First-principles data

crystal  space group  case  theory  remark  result
dissociative electron ionisation of an isolated RhOI molecule into RhO⁺, atomic iodine and 2 outgoing electrons  -  -  B2GP-PLYP-D3(BJ)//ωB97X-D3(BJ)  not checked against measurements  thermochemical onset at 0 K 11.09 eV
amorphous form of InGaZnO4  -  Ga atom (bonded to 4 O; 3.38 Å from the defect) at an O vacancy holding two H (charge +2; as one H on metal and a hydroxyl; the missing O was bonded to 2 In and 1 Zn; nearest metals In at 2.0 Å, In at 2.3 Å, Zn at 2.7 Å, Ga at 3.4 Å and Ga at 3.6 Å)  DFT (r2SCAN)  not checked against measurements; a learned potential made the glass; the structure isn't a minimum in HSE06; without the cell's charged background, about 0.2 eV higher per unit of positive charge; with the core hole its sign may differ  initial-state Ga 1s core-level binding energy shift relative to the Ga average in the defect-free film -0.11 eV; initial-state ΔBE(Ga 1s) vs. the same atom without the defect 0.15 eV
monoclinic HfO2 (P21/c) alloyed with La and Nb at 6.25% and 6.25% of the metal sites, respectively  -  coherent with the (001) plane of the polar phase at -2% biaxial strain, in its own most stable orientation, one SQS supercell (Hf28La2Nb2O64)  DFT (r2SCAN)  not checked against measurements  shortest pseudocubic lattice parameter 4.969 angstrom; middle pseudocubic lattice parameter 5.171 angstrom; largest pseudocubic lattice parameter 5.420 angstrom
single Ir adatom at a B-type step on Ir(111) with Ta in every other edge site  -  -  transition-state theory on RPBE with r2SCAN+rVV10's prefactor  the same calculation in r2SCAN+rVV10 missed its lab check on barriers; the added element's arrangement is assumed; the prefactor is assumed, and may be tenfold off  Γex per path for step descent at 25 °C 1300 s⁻¹; Γex per path for step descent at 100 °C 97000 s⁻¹; Γex per path for step descent at 250 °C 1.3e+07 s⁻¹; Γex per path for step descent at 400 °C 2e+08 s⁻¹
gas-phase ion-pair dissociation e⁻ + MoO2ClI → MoOClI⁺ + O⁻ + e⁻  -  -  r2SCAN-D4//ωB97X-D3(BJ)  not checked against measurements  thermochemical onset at 0 K 13.52 eV
AlN(10-10) with NH2 and H coadsorbed one per site on all first-layer Al and N atoms respectively  -  band of the symmetric N-H stretch of weakly hydrogen-bonded NH2 bonded to Al (6 modes per cell) at the reacting site before the step N-H* + HfCl4 → N-HfCl3* + HCl, computational cell 0.9 nm² in area  rev-vdW-DF2  not checked against measurements  per-cell infrared absorption intensity for light polarized normal to the surface 1.2 km/mol
polar orthorhombic ZrO2 (space group 29) with a cation-site Ce fraction of 6.25%  -  coherent with the (001) plane of the polar phase at +1% biaxial strain, in its own most stable orientation, one SQS supercell (Zr30Ce2O64)  DFT (LDA)  not checked against measurements  shortest pseudocubic lattice parameter 5.010 angstrom; middle pseudocubic lattice parameter 5.094 angstrom; largest pseudocubic lattice parameter 5.281 angstrom
magnesium- and germanium-codoped wurtzite AlN, with 16.7% and 16.7% of cation sites occupied, respectively  -  cell and ions relaxed to zero stress, single Al32Mg8Ge8N48 SQS cell  hybrid DFT (HSE06)  not checked against measurements  unit-cell dimension a 3.148 angstrom; lattice constant c 5.043 angstrom
Ni–Mo pair (neutral atoms, isolated)  -  lowest electronic state found, relative to the separated-atom limit  scalar-relativistic Hartree-Fock  not checked against measurements  interaction energy at a separation of 1.2 Å 45.88 eV; interaction energy at a separation of 1.3 Å 30.75 eV; interaction energy at a separation of 1.4 Å 21.52 eV; interaction energy at a separation of 1.5 Å 15.91 eV; interaction energy at a separation of 1.6 Å 11.93 eV; interaction energy at a separation of 1.8 Å 6.736 eV
3C-SiC (F-43m) with B on 3.12% of the Si sites (1.5×10²¹ cm⁻³)  -  periodic array of neutral dopants, at the undoped r2SCAN lattice, no spin-orbit coupling  LAK on r2SCAN geometries  not checked against measurements  height of the valence-band maximum (VBM) above the Fermi energy 0.161 eV; height of the conduction-band minimum (CBM) above the Fermi energy 2.275 eV
α-PbO2-type TiO2 with 4 Al for Ti and 2 O vacancies in 12 formula units  -  quasi-random site occupation (one cell), zero-stress geometry  HSE06 on r2SCAN+rVV10 geometries  the same calculation in r2SCAN+rVV10 missed its lab check; the α-PbO2-type cell is partly reconstructed; these methods wrongly put other TiO2 phases below rutile; the α-PbO2-type cell's phonons weren't tested  ΔE vs. rutile -54.2 meV per formula unit
single Ru adatom on W(110) with 0.25 ML Ni substituted into the top layer  -  -  transition-state theory on PBEsol with r2SCAN+rVV10's prefactor  not checked against measurements; the added element's arrangement is assumed  single-path hopping rate in the most favorable direction at 25 °C 0.00019 s⁻¹; single-path hopping rate in the most favorable direction at 100 °C 0.33 s⁻¹; single-path hopping rate in the most favorable direction at 250 °C 1600 s⁻¹; single-path hopping rate in the most favorable direction at 400 °C 170000 s⁻¹
Sb-doped 4H-SiC (P6₃mc, 1.0×10²¹ cm⁻³, 2.08% of Si sites substituted)  -  periodically repeated neutral dopants, h site coordinated by 4 C, r2SCAN lattice constants of the pristine host, site symmetry 3m, no SOC  DFT (r2SCAN)  the same calculation in HSE06 missed its lab check; another form is close in energy, and other methods may prefer it  calculated band gap change of the undoped host at the same electron concentration in a jellium background -0.009 eV; electron optical mass in the jellium-doped pure host at equal carrier density 0.429 mₑ; unscreened ħω_p (undoped host, same electron count, jellium background) 1.80 eV
CH2OH(ads) → CH2(ads) + OH(ads) on Rh(211)  -  -  harmonic transition-state theory on rev-vdW-DF2  this method missed its lab check on barriers  log10 k_fwd (s⁻¹) at 200 °C 5.7; log10 k_fwd (s⁻¹) at 300 °C 7.1; log10 k_fwd (s⁻¹) at 400 °C 8.2; log10 of the reverse rate coefficient in s⁻¹ per surface site at 300 °C, for unit coverages of the reacting species 0.6
[GeF(OH)3(H2O)] in water  -  trigonal-bipyramidal coordination, total spin 0  B3LYP-D4/C-PCM with 12 explicit outer waters  -  average Ge–F bond length 1.849 angstrom; average Ge–OH bond length 1.790 angstrom; mean Ge–O(water) bond distance 2.015 angstrom; H-bond count with outer waters (solute as donor) 5; number of HOH···solute hydrogen bonds from the outer waters 5
cleavage of the Si–Br bond by water, assisted by H3PO4, in the Si(SiH3)3–Br cluster model of halogen-etched silicon in aqueous solution  -  3 additional explicit water molecules, 1 M etchant, associative mechanism  ωB97M-V/C-PCM//B3LYP-D4  this method missed its lab check; rough, as its top isn't a saddle  effective activation Gibbs energy at 25 °C (maximum rise above the lowest preceding minimum, reactants included) 50.2 kJ/mol; log10 of the Eyring rate constant per bond (s⁻¹) at 25 °C and 1 M etchant 4.0
Mg-doped wurtzite BeO with Mg on 16.7% of cation sites  -  cell and ions relaxed to zero stress, single Be40Mg8O48 SQS cell  r2SCAN+rVV10  not checked against measurements  unit-cell dimension a 2.791 angstrom; lattice constant c 4.463 angstrom
reaction Mo(N(CH3)2)(NH)* + H* → Mo(NH)* + HN(CH3)2* on Mo/N-terminated β-Mo2N(001)  -  -  rev-vdW-DF2  this method puts whole depositions too far uphill; the program warned about an electronic state  reaction energy for separately adsorbed reactants and products 1.22 eV
added Mo atom in a-HfSiO4  -  in charge state +4, EF = (E_VBM + E_CBM)/2, averaged over the most favourable site per cell  HSE06 on r2SCAN geometries  not checked against measurements; a learned potential made the glass  dissolution energy with respect to a free Mo atom -2.47 eV
TiBr4* on N/Ti-terminated TiN(100)  -  -  r2SCAN+rVV10//rev-vdW-DF2  the same calculation in rev-vdW-DF2 missed its lab check  binding energy to the surface (negative if bound) -4.34 eV; formation energy referenced to solid Ti and gas-phase HBr and H2 -9.51 eV
wurtzite AlN with B on 25% of the cation sites  -  stress-free, one quasi-random Al36B12N48 cell  DFT (r2SCAN)  -  piezoelectrically stiffened longitudinal sound velocity along the c axis 11.15 km/s
reaction Ta((CH3)3CN)(N(CH3)2)* → Ta((CH3)3CN)* + N(CH3)2* on N-terminated ε-TaN(10-11)  -  -  harmonic transition-state theory on optB88-vdW//rev-vdW-DF2  the same calculation in rev-vdW-DF2 missed its lab check on barriers; only an estimate, as no saddle converged  log10 k_fwd (s⁻¹) at 200 °C 6.2; log10 k_fwd (s⁻¹) at 300 °C 7.4; log10 k_fwd (s⁻¹) at 400 °C 8.3; log10 of the reverse rate coefficient in s⁻¹ per surface site at 300 °C, for unit coverages of the reacting species 10.6
RuAl  Pm-3m  step along [011] on the Al-ended (100) surface, unreconstructed, one layer high, from the vicinal (6 -1 1) surface with terraces 12.6 Å wide, lowest-energy edge termination in PBEsol at midway chemical potentials, whose least coordinated atom is Al with 6 neighbours, stoichiometric  RPBE on rescaled PBEsol geometries  the same calculation in r2SCAN+rVV10 missed its lab check  step energy per repeat unit along the edge 1141 meV; formation energy per unit length of step edge 267.1 meV/Å
Ti adatom on the Si-terminated (110) surface of FeB-type TiSi  -  most stable rearrangement of the surface atoms found with 1×1 periodicity  RPBE  not checked against measurements; its lowest form is Ti on Si's site plus Si adatom; uses lower magnetic states in which it wasn't relaxed; this form of the face wouldn't be stable in equilibrium  effective formation energy for the stoichiometric composition of the bulk at 300 °C, relative to that bulk 0.99 eV